Computed values

LAK on r2SCAN geometries run on melt-quenched amorphous InGaZnO4 (quench rate 3 K/ps), O atom (bonded to 3 In and 1 Ga; 3.81 Å from the defect) at an O vacancy holding one H (charge -1; as H on metal; the missing O was bonded to 3 In; nearest metals In at 1.6 Å, In at 2.1 Å, In at 2.2 Å, Ga at 2.9 Å and Ga at 3.5 Å) (remark: such values missed their lab check; a learned potential made the glass; metals trap two of the electrons, and in HSE06 such forms are almost never as stable as charge +1) finished: C_Q(¹⁷O) = 2.13 MHz